Calculated properties

* Cu11Sr (I41/amd, no. 141): r²SCAN Cu 3d orbital occupancy per atom 9.8, normalized first moment of the occupied Cu 3d projected density of states about EF -3.03 eV
* Mo3K2As4O20 (C2/c, no. 15): r²SCAN K 3p orbital occupancy per atom 6.0, occupied K 3p band centre relative to the VBM -10.47 eV, Mo 4d orbital occupancy per atom 3.4, occupied Mo 4d band centre relative to the VBM -3.64 eV, As 4s orbital occupancy per atom 0.5, occupied As 4s band centre relative to the VBM -8.80 eV
* C14H14CdN4S2 (P21/c): r2SCAN+rVV10 H 1s orbital occupancy per atom 0.7, occupied H 1s band centre relative to the VBM -5.34 eV, S 3p orbital occupancy per atom 4.4, occupied S 3p band centre relative to the VBM -1.79 eV
* InBaF6 (P2/c, no. 13): r²SCAN F 2p orbital occupancy per atom 5.6, occupied F 2p band centre relative to the VBM -1.30 eV
* RuDySi (Pnma, no. 62): r²SCAN Dy 5d orbital occupancy per atom 2.2, normalized first moment of the occupied Dy 5d projected density of states about EF -2.44 eV, Ru 4d orbital occupancy per atom 7.5, normalized first moment of the occupied Ru 4d projected density of states about EF -2.26 eV, Si 3p orbital occupancy per atom 2.7, normalized first moment of the occupied Si 3p projected density of states about EF -3.20 eV
* Ni2HfSnO6 (R3): r2SCAN+U Sn 5p orbital occupancy per atom 0.9, occupied Sn 5p band centre relative to the VBM -4.47 eV, O 2p orbital occupancy per atom 5.1, occupied O 2p band centre relative to the VBM -2.80 eV
* NiFeP2O8 (R3, no. 146): r2SCAN+U Ni 3d orbital occupancy per atom 8.1, occupied Ni 3d band centre relative to the VBM -2.57 eV, Fe 3d orbital occupancy per atom 5.6, occupied Fe 3d band centre relative to the VBM -5.68 eV, P 3p orbital occupancy per atom 1.0, occupied P 3p band centre relative to the VBM -5.10 eV
* UGd2O6 (Immm, no. 71): r²SCAN U 5f orbital occupancy per atom 2.4, occupied U 5f band centre relative to the VBM -2.01 eV, O 2p orbital occupancy per atom 4.7, occupied O 2p band centre relative to the VBM -2.28 eV
* CuRh4Ca2As3 (P-4m2, no. 115): r²SCAN Rh 4d orbital occupancy per atom 8.4, normalized first moment of the occupied Rh 4d projected density of states about EF -2.82 eV, Cu 3d orbital occupancy per atom 9.7, normalized first moment of the occupied Cu 3d projected density of states about EF -2.80 eV, As 4s orbital occupancy per atom 1.6, normalized first moment of the occupied As 4s projected density of states about EF -12.13 eV
* La2PdAu3As4 (P-4m2): r²SCAN La 5d orbital occupancy per atom 2.0, normalized first moment of the occupied La 5d projected density of states about EF -3.09 eV, La 4f orbital occupancy per atom 0.2, normalized first moment of the occupied La 4f projected density of states about EF -1.72 eV, Pd 4d orbital occupancy per atom 9.2, normalized first moment of the occupied Pd 4d projected density of states about EF -3.01 eV
* C12H28Br12Cu6N4Pb (R-3): r2SCAN+rVV10 Br 4p orbital occupancy per atom 5.6, occupied Br 4p band centre relative to the VBM -3.25 eV
* KFrH2 (R-3m, no. 166): r2SCAN+rVV10 K 3p orbital occupancy per atom 6.0, occupied K 3p band centre relative to the VBM -13.39 eV, H 1s orbital occupancy per atom 1.6, occupied H 1s band centre relative to the VBM -0.75 eV
* PuKRbCl6 (Cc, no. 9): r2SCAN+U Rb 4p orbital occupancy per atom 6.0, occupied Rb 4p band centre relative to the VBM -8.69 eV, K 3p orbital occupancy per atom 6.0, occupied K 3p band centre relative to the VBM -11.78 eV, Pu 6d orbital occupancy per atom 2.3, Pu 5f orbital occupancy per atom 4.8
* MgLa3 (Pm-3m, no. 221): r²SCAN La 5d orbital occupancy per atom 2.5, normalized first moment of the occupied La 5d projected density of states about EF -0.83 eV, La 4f orbital occupancy per atom 0.1, normalized first moment of the occupied La 4f projected density of states about EF -0.57 eV
* Ta3Zr2Ge4 (P21/c, no. 14): r²SCAN Ge 4p orbital occupancy per atom 2.9, normalized first moment of the occupied Ge 4p projected density of states about EF -4.13 eV
* Ga2ZnBaGe (Imm2, no. 44): r²SCAN Ba 5p orbital occupancy per atom 5.9, normalized first moment of the occupied Ba 5p projected density of states about EF -13.76 eV, Zn 3d orbital occupancy per atom 10, normalized first moment of the occupied Zn 3d projected density of states about EF -7.53 eV, Ga 4s orbital occupancy per atom 1.2, normalized first moment of the occupied Ga 4s projected density of states about EF -6.61 eV